Relaxed structures from a DFT study of AlCl3 adsorbed on Al/Ir-terminated IrAl(110) precovered with 7.8 Cl per nm²

They can include metastable forms and reference structures, such as a clean host or a free molecule. Learned potentials proposed many of the starting structures, and made any amorphous part.

A slab (Al33Cl11Ir32), relaxed in rev-vdW-DF2 with the first 32 atoms held:
76
Lattice="10.4141 0 0 -3.4714 9.8185 0 0 0 27.5" pbc="T T F"
Ir 0.868 1.227 6
Al 3.471 1.227 6
Ir 6.075 1.227 6
Al 8.678 1.227 6
Al 0 3.682 6
Ir 2.603 3.682 6
Al 5.207 3.682 6
Ir 7.81 3.682 6
Ir -0.868 6.136 6
Al 1.736 6.136 6
Ir 4.339 6.136 6
Al 6.943 6.136 6
Al -1.736 8.591 6
Ir 0.868 8.591 6
Al 3.471 8.591 6
Ir 6.075 8.591 6
Al 0 0 8.126
Ir 2.603 0 8.126
Al 5.207 0 8.126
Ir 7.81 0 8.126
Ir -0.868 2.455 8.126
Al 1.736 2.455 8.126
Ir 4.339 2.455 8.126
Al 6.943 2.455 8.126
Al -1.736 4.909 8.126
Ir 0.868 4.909 8.126
Al 3.471 4.909 8.126
Ir 6.075 4.909 8.126
Ir -2.603 7.364 8.126
Al 0 7.364 8.126
Ir 2.603 7.364 8.126
Al 5.207 7.364 8.126
Ir 0.856 1.233 10.224
Al 3.47 1.229 10.238
Ir 6.082 1.222 10.224
Al 8.675 1.228 10.232
Al 0.002 3.679 10.237
Ir 2.611 3.676 10.228
Al 5.203 3.682 10.239
Ir 7.795 3.691 10.223
Ir -0.857 6.129 10.217
Al 1.74 6.134 10.238
Ir 4.331 6.144 10.222
Al 6.941 6.14 10.244
Al -1.738 8.592 10.243
Ir 0.856 8.599 10.225
Al 3.47 8.592 10.234
Ir 6.09 8.58 10.236
Ir 7.707 0.072 12.216
Ir -0.771 2.377 12.219
Ir 4.238 2.525 12.231
Ir 6.165 4.835 12.233
Ir 0.771 4.977 12.232
Ir 2.714 7.289 12.221
Ir -0.764 9.755 12.23
Ir 7.755 7.407 12.256
Al 8.677 4.871 12.549
Al 0.036 7.377 12.564
Al 5.221 7.358 12.628
Al -3.463 9.809 12.621
Al 5.213 0.004 12.681
Al 6.937 2.446 12.68
Al 1.732 2.454 12.665
Al 3.474 4.909 12.695
Cl 1.711 0.678 14.416
Cl 5.212 1.815 14.446
Cl 8.615 3.071 14.408
Cl 1.753 4.299 14.439
Cl 5.165 5.502 14.437
Cl 1.703 8.008 14.407
Cl 5.266 9.157 14.382
Cl -1.784 6.766 14.571
Al -1.957 7.109 16.999
Cl 6.441 7.666 17.254
Cl -0.499 8.611 17.261
Cl -1.414 5.137 17.512

A slab (Al33Cl11Ir32), relaxed in rev-vdW-DF2 with the first 32 atoms held:
76
Lattice="10.4141 0 0 -3.4714 9.8185 0 0 0 27.5" pbc="T T F"
Ir 0.868 1.227 6
Al 3.471 1.227 6
Ir 6.075 1.227 6
Al 8.678 1.227 6
Al 0 3.682 6
Ir 2.603 3.682 6
Al 5.207 3.682 6
Ir 7.81 3.682 6
Ir -0.868 6.136 6
Al 1.736 6.136 6
Ir 4.339 6.136 6
Al 6.943 6.136 6
Al -1.736 8.591 6
Ir 0.868 8.591 6
Al 3.471 8.591 6
Ir 6.075 8.591 6
Al 0 0 8.126
Ir 2.603 0 8.126
Al 5.207 0 8.126
Ir 7.81 0 8.126
Ir -0.868 2.455 8.126
Al 1.736 2.455 8.126
Ir 4.339 2.455 8.126
Al 6.943 2.455 8.126
Al -1.736 4.909 8.126
Ir 0.868 4.909 8.126
Al 3.471 4.909 8.126
Ir 6.075 4.909 8.126
Ir -2.603 7.364 8.126
Al 0 7.364 8.126
Ir 2.603 7.364 8.126
Al 5.207 7.364 8.126
Ir 0.879 1.221 10.178
Ir 6.066 1.242 10.229
Al 8.706 1.219 10.209
Al 0.009 3.682 10.233
Ir 7.822 3.682 10.231
Ir -0.885 6.141 10.21
Al 1.722 6.144 10.235
Al 3.465 8.598 10.228
Ir 6.092 8.562 10.192
Al 3.469 1.214 10.255
Ir 2.643 3.669 10.258
Al 5.224 3.683 10.251
Al 6.94 6.129 10.274
Ir 4.309 6.155 10.267
Al -1.766 8.584 10.275
Ir 0.856 8.583 10.258
Ir 7.844 0.02 12.179
Ir -0.683 2.32 12.196
Ir 0.861 4.954 12.24
Ir 4.393 2.415 12.304
Ir 6.119 4.83 12.28
Ir 2.553 7.408 12.277
Ir -0.882 9.797 12.267
Ir 7.768 7.336 12.389
Al 5.275 7.378 12.44
Al 5.245 0.017 12.483
Al 1.748 2.438 12.477
Al 7.098 2.46 12.548
Al -1.71 4.893 12.518
Al 3.499 4.931 12.507
Al -0.138 7.3 12.562
Al 6.943 9.742 13.032
Cl 3.849 6.684 14.23
Cl 5.705 1.579 14.342
Cl 8.755 3.189 14.282
Cl 3.164 3.269 14.256
Cl 1.163 8.281 14.298
Cl 5.117 9.761 14.506
Cl 1.693 0.336 14.623
Cl 0.899 5.057 14.595
Cl 6.218 4.874 14.764
Al 7.414 6.891 14.928
Cl -1.239 6.587 16.101
Cl 6.148 7.707 16.479

A slab (Al33Cl11Ir32), relaxed in rev-vdW-DF2 with the first 32 atoms held:
76
Lattice="10.4141 0 0 -3.4714 9.8185 0 0 0 27.5" pbc="T T F"
Ir 0.868 1.227 6
Al 3.471 1.227 6
Ir 6.075 1.227 6
Al 8.678 1.227 6
Al 0 3.682 6
Ir 2.603 3.682 6
Al 5.207 3.682 6
Ir 7.81 3.682 6
Ir -0.868 6.136 6
Al 1.736 6.136 6
Ir 4.339 6.136 6
Al 6.943 6.136 6
Al -1.736 8.591 6
Ir 0.868 8.591 6
Al 3.471 8.591 6
Ir 6.075 8.591 6
Al 0 0 8.126
Ir 2.603 0 8.126
Al 5.207 0 8.126
Ir 7.81 0 8.126
Ir -0.868 2.455 8.126
Al 1.736 2.455 8.126
Ir 4.339 2.455 8.126
Al 6.943 2.455 8.126
Al -1.736 4.909 8.126
Ir 0.868 4.909 8.126
Al 3.471 4.909 8.126
Ir 6.075 4.909 8.126
Ir -2.603 7.364 8.126
Al 0 7.364 8.126
Ir 2.603 7.364 8.126
Al 5.207 7.364 8.126
Ir 0.891 1.206 10.227
Al 8.69 1.231 10.235
Al 0.005 3.679 10.221
Ir 2.596 3.689 10.184
Ir 7.791 3.691 10.224
Ir -0.871 6.129 10.194
Al 1.728 6.146 10.212
Ir 4.37 6.117 10.234
Ir 0.854 8.612 10.214
Al 3.479 8.595 10.223
Al 3.467 1.237 10.26
Ir 6.09 1.222 10.251
Al 5.197 3.678 10.256
Al 6.954 6.13 10.275
Al -1.721 8.576 10.268
Ir 6.064 8.59 10.275
Ir -0.744 2.395 12.193
Ir 0.949 4.868 12.205
Ir 2.501 7.455 12.158
Ir 2.611 0.015 12.297
Ir 7.83 0.004 12.275
Ir 4.297 2.474 12.32
Ir 6.081 4.856 12.32
Ir -2.469 7.288 12.293
Al 6.931 2.477 12.452
Al 3.461 4.907 12.496
Al 8.693 4.862 12.522
Al 5.241 7.256 12.477
Al -3.4 9.799 12.518
Al 5.184 0.039 12.606
Al 1.812 2.557 12.783
Al 0.042 7.331 12.829
Cl 5.602 8.874 14.207
Cl 6.742 0.895 14.291
Cl 8.815 3.295 14.326
Cl 3.465 6.612 14.26
Cl 0.375 5.724 14.436
Cl 1.257 0.989 14.478
Cl 0.4 9.043 14.475
Cl -2.403 7.216 14.69
Al 4.363 2.923 14.839
Cl 5.914 4.638 14.802
Cl 2.538 3.759 15.658
Cl 5.009 1.745 16.527

A slab (Al33Cl11Ir32), relaxed in rev-vdW-DF2 with the first 32 atoms held:
76
Lattice="10.4141 0 0 -3.4714 9.8185 0 0 0 27.5" pbc="T T F"
Ir 0.868 1.227 6
Al 3.471 1.227 6
Ir 6.075 1.227 6
Al 8.678 1.227 6
Al 0 3.682 6
Ir 2.603 3.682 6
Al 5.207 3.682 6
Ir 7.81 3.682 6
Ir -0.868 6.136 6
Al 1.736 6.136 6
Ir 4.339 6.136 6
Al 6.943 6.136 6
Al -1.736 8.591 6
Ir 0.868 8.591 6
Al 3.471 8.591 6
Ir 6.075 8.591 6
Al 0 0 8.126
Ir 2.603 0 8.126
Al 5.207 0 8.126
Ir 7.81 0 8.126
Ir -0.868 2.455 8.126
Al 1.736 2.455 8.126
Ir 4.339 2.455 8.126
Al 6.943 2.455 8.126
Al -1.736 4.909 8.126
Ir 0.868 4.909 8.126
Al 3.471 4.909 8.126
Ir 6.075 4.909 8.126
Ir -2.603 7.364 8.126
Al 0 7.364 8.126
Ir 2.603 7.364 8.126
Al 5.207 7.364 8.126
Ir 0.856 1.233 10.224
Al 3.47 1.23 10.238
Ir 6.082 1.222 10.224
Al 8.675 1.228 10.232
Al 0.002 3.679 10.237
Ir 2.611 3.677 10.228
Al 5.203 3.683 10.239
Ir 7.795 3.692 10.223
Ir -0.858 6.13 10.217
Al 1.74 6.134 10.238
Ir 4.331 6.145 10.222
Al 6.941 6.14 10.244
Al -1.738 8.592 10.243
Ir 0.856 8.6 10.225
Al 3.47 8.592 10.233
Ir 6.09 8.581 10.236
Ir 7.707 0.073 12.216
Ir -0.772 2.378 12.219
Ir 4.238 2.526 12.231
Ir 6.164 4.836 12.233
Ir 0.771 4.978 12.232
Ir 2.714 7.29 12.221
Ir -0.765 9.756 12.23
Ir 7.755 7.408 12.256
Al 8.676 4.872 12.547
Al 0.035 7.378 12.567
Al 5.221 7.359 12.626
Al -3.464 9.81 12.622
Al 5.213 0.004 12.679
Al 6.936 2.447 12.681
Al 1.731 2.455 12.663
Al 3.473 4.91 12.699
Cl 1.71 0.68 14.416
Cl 5.213 1.817 14.446
Cl 8.614 3.073 14.408
Cl 1.754 4.302 14.439
Cl 5.165 5.503 14.438
Cl 1.703 8.009 14.406
Cl 5.265 9.159 14.382
Cl -1.783 6.772 14.571
Al -1.945 7.124 16.999
Cl 6.458 7.699 17.256
Cl -0.474 8.615 17.255
Cl -1.418 5.149 17.517

A slab (Al32Cl8Ir32), relaxed in rev-vdW-DF2 with the first 32 atoms held:
72
Lattice="10.4141 0 0 -3.4714 9.8185 0 0 0 27.5" pbc="T T F"
Ir 0.868 1.227 6
Al 3.471 1.227 6
Ir 6.075 1.227 6
Al 8.678 1.227 6
Al 0 3.682 6
Ir 2.603 3.682 6
Al 5.207 3.682 6
Ir 7.81 3.682 6
Ir -0.868 6.136 6
Al 1.736 6.136 6
Ir 4.339 6.136 6
Al 6.943 6.136 6
Al -1.736 8.591 6
Ir 0.868 8.591 6
Al 3.471 8.591 6
Ir 6.075 8.591 6
Al 0 0 8.126
Ir 2.603 0 8.126
Al 5.207 0 8.126
Ir 7.81 0 8.126
Ir -0.868 2.455 8.126
Al 1.736 2.455 8.126
Ir 4.339 2.455 8.126
Al 6.943 2.455 8.126
Al -1.736 4.909 8.126
Ir 0.868 4.909 8.126
Al 3.471 4.909 8.126
Ir 6.075 4.909 8.126
Ir -2.603 7.364 8.126
Al 0 7.364 8.126
Ir 2.603 7.364 8.126
Al 5.207 7.364 8.126
Ir 0.857 1.234 10.226
Al 3.472 1.227 10.237
Ir 6.087 1.218 10.226
Al 8.679 1.227 10.236
Al 0 3.682 10.237
Ir 2.615 3.674 10.225
Al 5.207 3.682 10.236
Ir 7.799 3.69 10.226
Ir -0.856 6.128 10.225
Al 1.736 6.136 10.237
Ir 4.328 6.144 10.225
Al 6.943 6.136 10.237
Al -1.736 8.591 10.237
Ir 0.857 8.599 10.226
Al 3.472 8.591 10.236
Ir 6.087 8.582 10.225
Ir 7.715 0.067 12.227
Ir -0.771 2.386 12.227
Ir 4.243 2.523 12.226
Ir 6.171 4.841 12.228
Ir 0.772 4.976 12.228
Ir 2.7 7.295 12.228
Ir 7.715 7.432 12.228
Ir -0.771 9.75 12.228
Al 0.001 0 12.64
Al 5.208 0 12.642
Al 1.736 2.453 12.637
Al 6.943 2.454 12.63
Al -1.736 4.908 12.645
Al 3.472 4.909 12.643
Al 0.002 7.364 12.634
Al 5.208 7.364 12.633
Cl 1.711 0.631 14.435
Cl 5.233 1.819 14.433
Cl 8.658 3.091 14.434
Cl 1.761 4.276 14.436
Cl 5.178 5.535 14.435
Cl -1.711 6.73 14.435
Cl 1.712 7.996 14.435
Cl 5.235 9.188 14.434
